DFT results

With DFT (r2SCAN), we obtain for La2Y (No. 166) a unscreened plasma energy of free electrons of 3.22 eV, a least unscreened plasma energy over polarisations of 3.15 eV, a lowest plasmon of 9.63 eV, a plasmonic quality −ε1/ε2 at 633 nm of 0.57, a sunlight absorbed by an opaque piece of 32 % and a daylight through a 10 nm film of 22 %. Calculations on Sr3Ni2Cu2Sb4 (P-3m1) with r2SCAN+rVV10 yield a mean Bader charge (Sr) of 1.40 e, a mean Bader charge (Ni) of -0.24 e, a mean Bader charge (Cu) of -0.32 e and a mean Bader charge (Sb) of -0.77 e.